Ti4Al(100) surface (Imma), 8.8 Å film by mBEEF (remark: doubtful: it includes the strain energy of another functional's geometry) → surface energy 2.0 J m⁻²
Li3UO4(100) surface (I4/mmm), 4.4 Å film by HSE06 (remark: doubtful: it includes the strain energy of another functional's geometry) → surface energy 0.6 J m⁻²
YPd2Ga(001) surface (Pnma), 8.3 Å film by HSE06 (remark: doubtful: it includes the strain energy of another functional's geometry) → surface energy 1.4 J m⁻²
Pd3Ag (Pm-3m), (111) surface, 9.0 Å film by PBEsol → surface energy 1.5 J m⁻²
Rh2Co3Ni(11-20) surface (P3m1), 5.1 Å film by r2SCAN (remark: doubtful: it includes the strain energy of another functional's geometry) → surface energy 2.4 J m⁻²
NbRh4Al5 (P4/mmm), (110) surface, 8.3 Å film by PET-MAD-S 1.6 (machine-learned potential) → surface energy 2.0 J m⁻²
ScCrAs2(11-20) surface (R-3m), 5.6 Å film by HSE06 (remark: doubtful: it includes the strain energy of another functional's geometry) → surface energy 1.4 J m⁻²
B4P2AsSb(010) surface (Cm), 5.0 Å film by PBEsol → surface energy 1.5 J m⁻²
YAgCu(110) surface (I4mm), 7.5 Å film by OFR2 (remark: doubtful: it includes the strain energy of another functional's geometry) → surface energy 1.1 J m⁻²
BiAlO3(001) surface (Pcca), 19.6 Å film by r2SCAN+D4 → surface energy 1.9 J m⁻²
KUF6 (R-3), (11-20) surface, 11.5 Å film by PBEsol+SOC → surface energy 0.0 J m⁻²
ZrTi2Mn(110) surface (P4/mmm), 6.4 Å film by r2SCAN → surface energy 2.0 J m⁻²
BaZrWN4(100) surface (P2_1/m), 10.9 Å film by HSE12s (remark: doubtful: it includes the strain energy of another functional's geometry) → surface energy 0.9 J m⁻²
Ba2Ca2SbBiS (I4mm), (100) surface, 5.2 Å film by rev-vdW-DF2 (remark: doubtful: it includes the strain energy of another functional's geometry) → surface energy 0.5 J m⁻²
Sc4TiN4(100) surface (I4/m), 7.0 Å film by PET-OMat-S (machine-learned potential) → surface energy 1.7 J m⁻²
UBiTe(100) surface (P4/nmm), 10.9 Å film by SevenNet-0 (machine-learned potential) → surface energy 0.4 J m⁻²
MnPdGa2(110) surface (P4/mmm), 3.9 Å film by PET-OMat-S (machine-learned potential) → surface energy 1.1 J m⁻²
CaHfIr(100) surface (P4/nmm), 6.7 Å film by PBEsol → surface energy 1.4 J m⁻²
RuNi4Ga5(110) surface (P4/mmm), 8.3 Å film by MACE-MPA-0 (machine-learned potential) → surface energy 1.1 J m⁻²
Nb2W2Mo(010) surface (Fmm2), 9.0 Å film by HSE06 (remark: doubtful: it includes the strain energy of another functional's geometry) → surface energy 3.1 J m⁻²
Ti2NbAl9(001) surface (Immm), 11.5 Å film by r2SCAN+rVV10+SOC (remark: doubtful: it includes the strain energy of another functional's geometry) → surface energy 2.1 J m⁻²
SrPdSi3(100) surface (I4mm), 6.4 Å film by PBEsol → surface energy 1.0 J m⁻²
Ca2LaZn2Ga2 (R-3m), (11-20) surface, 8.8 Å film by HSE06 (remark: doubtful: it includes the strain energy of another functional's geometry) → surface energy 1.0 J m⁻²
Mg3ZnAl(001) surface (C2/m), 8.3 Å film by PET-OMat-S (machine-learned potential) → surface energy 0.7 J m⁻²